Computed values

* free-standing h-BN monolayer with one B vacancy and one C atom on its surface, TS geometry for crossing the membrane: HSE06-D3(BJ) on r2SCAN+rVV10 geometries total spin magnetic moment 1 Bohr magnetons, computed gap between the highest occupied and lowest unoccupied states at Γ for a sheet supercell of 71 atoms 1.99 eV
* amorphous SiO2 with 4.1 OH per nm², etch step (*O)3Si(OH) + HCOOH(g) → (*O)2Si(OCHO)(OH) + *OH (HCOOH breaking the Si-O back bond), at the Si that starts bonded to O at 1.59, O at 1.62, O at 1.64 and O at 1.65 Å, whose 1.62 Å bond breaks, 1.45 nm² cell: r2SCAN+rVV10 (remark: one patch of a glass that a learned potential made; one site of one small amorphous model; the surface is metastable, as it has a lower form) slab valence band maximum (VBM) including surface states, relative to vacuum, before reaction -8.14 eV, LUMO level of the slab before the etch step (E_vac = 0) -1.93 eV, Δμ_z per cell (surface with adsorbed products − initial surface, z pointing out of the surface) -0.01 e Å
* cubic diamond (carbon), substitutional manganese atom: r2SCAN meta-GGA manganese Bader net charge at a total defect charge of +1 1.15 e, manganese Bader net charge at a total defect charge of 0 1.02 e, manganese Bader net charge at a total defect charge of -1 0.87 e
* splitting of cyclo[CH2CH2CHCHCH] into cyclopentadiene and atomic hydrogen on copper (111) (all species adsorbed): optB88-vdW//rev-vdW-DF2 (remark: the same calculation in rev-vdW-DF2 missed its lab check) transition-state energy relative to the adsorbed reactant 0.66 eV
* Ru(0001) with a (2×2) overlayer of 0.25 ML O in hcp hollow sites, reaction SiMe3(NMe2) → C5H14NSi* + H* (by C-H scission, on the surface's metal atoms; SiMe3(NMe2) = (dimethylamino)trimethylsilane), 1.01 nm² slab cell, gas phase at 10 Pa: transition-state theory on rev-vdW-DF2//r2SCAN+rVV10 (remark: this method missed its lab check on sticking probabilities; assumes that the H is carried off) log₁₀ of the net reaction rate per surface site (s⁻¹) at 150 °C, side reactions ignored 4.4, log₁₀ of the net reaction rate per surface site (s⁻¹) at 250 °C, side reactions ignored 4.3, log₁₀ of the net reaction rate per surface site (s⁻¹) at 350 °C, side reactions ignored 3.9, log₁₀ of the net reaction rate per surface site (s⁻¹) at 450 °C, side reactions ignored 3.4
* the gas-phase reaction Zn(dmap)2 + H2O → Zn(OH)(dmap) + Hdmap, dmap: 1-dimethylamino-2-propoxo: CCSD(T)//PBE0-D3(BJ) (remark: not checked against measurements; the saddle lies below the separated products; the reactants first form a complex; the barrier from the reactants' complex may be much higher) Δ‡H (one step, 298 K, from separated reactants) -32.8 kJ/mol
* Sn2Au2Sr (#129), after r2SCAN structural relaxation: PBEsol + Boltzmann transport with a constant mean free path (remark: the same calculation in r2SCAN missed its lab check) apparent carrier density 1/(e·abs(⟨R_H⟩)) at 295 K 2.35 ×10²² cm⁻³, ratio of Hall mobility to mean free path (in nm) at 295 K 1.70 cm²/(V s)
* cobalt aluminide (#221), isolated 1 nm thick (110) slab, 5-monolayer film, J ∥ [1-10], 300 K: RPBE on rescaled PBEsol geometries (remark: not checked against measurements) conductance per unit width in the ballistic limit 6.03 G₀/nm, Sharvin conductance per unit cross section G_Sh/A 0.460 ×10¹⁵ S/m², ballistic conductance per unit area normalised by its bulk value 1.10, ratio of electrical conductivity to that of the bulk for a common constant relaxation time 0.848
* gallium nitride, substitutional fluorine on the nitrogen site paired with a gallium monovacancy, net spin moment: 1 μB for charge +2, 2 μB for charge +1: DD-r2SCAN (remark: the spin is unsure; may be a broken-symmetry spin state; other motions may carry the capture; such barriers missed their lab check, and real ones can be far lower) Marcus barrier for electron capture in charge state +2 2.19 eV
* a-InGaZnO4 at a low density of 4.75 g/cm³, Zn atom (bonded to 4 O at 1.91 to 2.23 Å), defect-free quenched configuration #4: r2SCAN with semicore states (remark: such values missed their lab check; a learned potential made the glass) ⁶⁷Zn C_Q 39.4 MHz
* gaseous Ti(C5Me5)(OMe)3⁺, doublet, cation of: trimethoxo(pentamethylcyclopentadienyl)titanium: ωB97X-D3(BJ) stockholder (Hirshfeld) charge on Ti 0.57 e, Hirshfeld charge on the pentamethylcyclopentadienyl ligand 0.66 e, lowest Hirshfeld charge on a single methoxo ligand -0.08 e, most positive Hirshfeld (stockholder) charge on a coordinated methoxy group -0.07 e, Hirshfeld atomic spin population of titanium 0.03, Hirshfeld spin population on the pentamethylcyclopentadienyl ligand 0.86
* reaction [Si(C2HO4)(OH)3(H2O)](aq) ⇌ [Si(C2O4)(OH)3]⁻(aq) + H2O + H⁺(aq), ligand, in any protonation state: oxalate: ωB97M-V/SMD//B3LYP-D4 with no outer waters and a literature proton hydration energy (remark: this method missed its lab check; the method's mean absolute error on like measurements is 4.1 log units) dissociation constant (pKa, 25 °C) -8.0, standard Gibbs free energy of reaction at 25 °C -45.5 kJ/mol
* amorphous phase of In-Ga-Zn-O with 1:1:4 cation stoichiometry, O atom (bonded to 1 In, 1 Ga and 1 Zn; 2.80 Å from the defect) at interstitial H (charge -1; as H on metal; nearest metals Zn at 1.6 Å, Zn at 1.7 Å, Zn at 2.9 Å, Ga at 3.2 Å and In at 3.5 Å): LAK on r2SCAN geometries (remark: such values missed their lab check; a learned potential made the glass; usually not the lowest form at this charge; includes a lasting rearrangement of the glass) nuclear quadrupole coupling constant C_Q of ¹⁷O 3.54 MHz
* monoclinic zirconia, substitutional palladium on the zirconium site, charge -2, atom: O with 3 Zr at 2.04 to 2.17 Å, 3.1 Å from the defect: HSE06 ΔSCF on r2SCAN geometries (remark: such values missed their lab check) O 1s core-level shift relative to the same site in the perfect crystal -1.14 eV, O 1s XPS chemical shift vs. the mean of all oxygen sites in the defect-free crystal -0.89 eV
* the gas-phase dissociative ionization e⁻ + SnF4(PMe3) → SnF3(PMe3)⁺ (as loosely held pieces) + F + 2 e⁻: PBE0-D3(BJ)//ωB97X-D3(BJ) (remark: not checked against measurements) thermodynamic threshold (T = 0 K) 9.75 eV
* the gas-phase reaction Bi(OtBu)3 → Bi(OH)(OtBu)2 + Me2C=CH2: ωB97M(2)//PBE0-D3(BJ) (remark: not checked against measurements) reaction enthalpy change, ΔH_rxn (298 K) 64.3 kJ/mol